First-principles data

| Formula | Space group | Case | Theory | Maximum first-shell bond length around platinum [angstrom] | ⟨ε⊥⟩ [%] |
|---|---|---|---|---|---|
| IrPtSi2 | No. 31 | uniaxial [100] strain of +1% | r2SCAN | 3.011 | -0.261 |